With DFT-r2SCAN, we obtain for GdCo2Be2 (space group I4/mmm) a total magnetic moment per atom of 1.06 Bohr magnetons per atom.
With DFT-r2SCAN, we obtain for U2As (space group Pnma) a cell volume per atom of 21.1 Å3/atom.